[PBEsol] LaTiAl4 (11-20) in P6/mmm, slab thickness = 6.7 Å: density of states within about 0.2 eV of the Fermi energy = 0.688 states/eV per atom
[PET-OMat-S (machine-learned potential)] Ni3Sn4 in C2/m, (001) surface, 5.0 Å film: surface energy per unit area = 0.80 J m-2
[PET-OMAD-S (machine-learned potential)] KLaTi2O6 in Amm2, Bi at the La position, 1/4 substitution: energy of substitution = 3.72 eV
[r2SCAN+D3(BJ)] CNH6F in R3m, nanosheet, 3L: calculated E_gap = 1.53 eV